Simulation summary

A Pt_In center in CuAu-ordered copper indium sulfide (P-4m2, tetragonal) (1 in 8) was studied in mTASK (remark: doubtful: the moment doesn't fit the electron count, so bands are partly filled on this k-mesh), where its total magnetization of the cell equals 1.899 μB and its max. atomic spin moment ms equals 0.736 μB. Within r²SCAN+rVV10, a V_O× center (next to 2 Al and 1 Fe) in AlFeO₄ (I4₁md, tetragonal) (36-atom cell) (remark: not the ground state) is found to have a total magnetization of the cell of 18 μB and a max. atomic spin moment ms of 2.962 μB. A V_Bi× center (6-fold site) in graţianite (Bi₂MnS₄) (28-atom cell) was studied in r²SCAN+rVV10 (remark: not the ground state), where its total magnetization of the cell equals 17 μB and its max. atomic spin moment ms equals 4.412 μB. Within TASK, a Se_N center (site 1 of 2) in orthorhombic magnesium silicon nitride (1 in 16) is found to have a total magnetization of the cell of 0.994 μB and a max. atomic spin moment ms of 0.177 μB. A V_Br× center in BaO₆Br₂ (C2/c, monoclinic) (36-atom cell) was studied in r²SCAN+rVV10 (remark: doubtful: it relaxed to a cell whose proportions differ from the given one's by over 8%), where its total magnetization of the cell equals 1 μB and its max. atomic spin moment ms equals 0.335 μB. A V_Cr× center in FeCr₃Mn₂O₈ (R-3m, rhombohedral) (28-atom cell) was studied in r²SCANh, where its total magnetization of the cell equals 2 μB and its max. atomic spin moment ms equals 4.170 μB. Within BEEF-vdW, Se substituting for Br (site 1 of 4) in CsTlBr4 (P212121) (6.25% Se) (remark: doubtful) is found to have a total magnetization of the cell of 0.334 μB and a max. atomic spin moment ms of 0.149 μB. Within GGA-PBEsol, a neutral W vacancy (site 2 of 2) in WIr2Co (Amm2) (32-atom cell) (remark: doubtful) is found to have a total magnetization of the cell of 0.946 μB. A Sb_Pb center in Pb₂GeBr₆ (P-31m, trigonal) (1 in 6) was studied in rVV10 (remark: doubtful: the cell's symmetry or starting geometry may have kept it from a lower structure), where its total magnetization of the cell equals 0.494 μB and its max. atomic spin moment ms equals 0.167 μB. A Ge_As center (site 1 of 4) in In₄CdAs₄Se (R3m, rhombohedral) (1 in 16) was studied in HSEsol (remark: doubtful), where its total magnetization of the cell equals 0.000 μB and its max. atomic spin moment ms equals 0.000 μB. A H_O center (2-fold site) in palmierite-type strontium orthovanadate (1 in 16) was studied in r²SCAN, where its total magnetization of the cell equals 1 μB and its max. atomic spin moment ms equals 0.681 μB. Within r²SCAN+D3(BJ), a P_O center (next to 2 Ca and 2 Sn) in perovskite calcium stannate (1 in 24) is found to have a total magnetization of the cell of 1 μB and a max. atomic spin moment ms of 0.491 μB. Pb substituting for In in AgInTe2 (I-42d) (1 in 8) was studied in SCAN+rVV10 (remark: doubtful: the moment doesn't fit the electron count, so bands are partly filled on this k-mesh), where its total magnetization of the cell equals 0.502 μB and its max. atomic spin moment ms equals 0.065 μB. Cd substituting for Sc in wolframite-type ScTaO4 (P2/c) (1 in 4) was studied in r²SCAN+D3(BJ)-ATM, where its total magnetization of the cell equals 1 μB and its max. atomic spin moment ms equals 0.198 μB. Within HSE06, Cr substituting for Y in YNiO3 (Pnma) (1 in 8) is found to have a total magnetization of the cell of 11 μB and a max. atomic spin moment ms of 2.585 μB. A Ca_Na center in RhLiNa₂H₆ (P-3m1, trigonal) (1 in 6) was studied in TASK (remark: doubtful: the moment doesn't fit the electron count, so bands are partly filled on this k-mesh), where its total magnetization of the cell equals 0.555 μB and its max. atomic spin moment ms equals 0.077 μB. Within GGA-PBEsol, a Co_Ru center in AgRuF₆ (P-31c, trigonal) (1 in 6) is found to have a total magnetization of the cell of 17 μB and a max. atomic spin moment ms of 1.689 μB. A V_O× center (next to 2 Mn and 1 Ti) in MnTiO₄ (P2₁/c, monoclinic) (36-atom cell) was studied in r²SCAN+rVV10, where its total magnetization of the cell equals 0.000 μB and its max. atomic spin moment ms equals 3.177 μB. A Bi_Sn center (site 1 of 2) in MgGeSn₂O₆ (R3, rhombohedral) (1 in 8) was studied in LDA, where its total magnetization of the cell equals 0.980 μB and its max. atomic spin moment ms equals 0.124 μB. A Fᵢ× center in IrRuSrO₆ (P312, trigonal) (27-atom cell) was studied in optB86b-vdW (remark: doubtful: the moment doesn't fit the electron count, so bands are partly filled on this k-mesh), where its total magnetization of the cell equals 2.315 μB and its max. atomic spin moment ms equals 0.635 μB. C substituting for N (site 5 of 7) in Al5B2N7 (R3m) (3.57% C) was studied in MGGAC, where its total magnetization of the cell equals 1.01 μB and its max. atomic spin moment ms equals 0.294 μB. Au substituting for Ge in GeS2 (I-42d) (1 in 10) was studied in N12, where its total magnetization of the cell equals 1 μB and its max. atomic spin moment ms equals 0.112 μB. Within GGA-PBEsol, a Gd_Pb center (site 1 of 2) in red lead (Pb₃O₄) (Pbam, orthorhombic) (1 in 12) (remark: doubtful) is found to have a total magnetization of the cell of 6.984 μB and a max. atomic spin moment ms of 6.837 μB. Within r²SCAN, a v_O× center (next to 1 V) in VY₆O₁₂ (R-3, rhombohedral) (38-atom cell) is found to have a total magnetization of the cell of 0.000 μB and a max. atomic spin moment ms of 0.000 μB. A V_In× center in AlInSc₂N₄ (P4/mmm, tetragonal) (32-atom cell) was studied in r²SCAN (remark: doubtful: the moment doesn't fit the electron count, so bands are partly filled on this k-mesh), where its total magnetization of the cell equals 0.647 μB and its max. atomic spin moment ms equals 0.100 μB. An As_Te center (next to 1 Cd and 3 Hg) in Hg₂Cd₃SeTe₄ (R3m, rhombohedral) (1 in 16) was studied in r²SCAN+D4 (remark: doubtful: the moment doesn't fit the electron count, so bands are partly filled on this k-mesh), where its total magnetization of the cell equals 0.555 μB and its max. atomic spin moment ms equals 0.056 μB. A Cr_Ta center in rhombohedral TaBiBa₂O₆ (1 in 4) was studied in r²SCAN (remark: doubtful: the moment doesn't fit the electron count, so bands are partly filled on this k-mesh), where its total magnetization of the cell equals 1.461 μB and its max. atomic spin moment ms equals 1.566 μB. Within r²SCAN+D3(BJ)-ATM, a P_S center (site 2 of 3) in HgCd₃S₃Te (Pmm2, orthorhombic) (1 in 12) (remark: doubtful: the k-mesh, or the interpolation on it, may be too coarse) is found to have a total magnetization of the cell of 0.333 μB and a max. atomic spin moment ms of 0.063 μB. Within AM05, a La_Ba center (14-fold site) in BiAu₂Ba₅ (Fmmm, orthorhombic) (1 in 20) (remark: doubtful) is found to have a total magnetization of the cell of 0.011 μB and a max. atomic spin moment ms of 0.001 μB. Within GGA-PBEsol, a Cu_Zn center in ordered Mg₀.₅Zn₀.₅O (P4/nmm, tetragonal) (1 in 8) is found to have a total magnetization of the cell of 1 μB and a max. atomic spin moment ms of 0.590 μB. An Ag_Sn center in 4H-tin disulfide (P6₃mc, hexagonal) (1 in 8) was studied in TASK (remark: doubtful: the moment doesn't fit the electron count, so bands are partly filled on this k-mesh), where its total magnetization of the cell equals 0.627 μB and its max. atomic spin moment ms equals 0.119 μB. Within GGA-PBEsol, a V_Al× center (site 3 of 3) in Al₃In₄P₅Sb₂ (Cm, monoclinic) (42-atom cell) (remark: doubtful) is found to have a total magnetization of the cell of 0.179 μB and a max. atomic spin moment ms of 0.016 μB.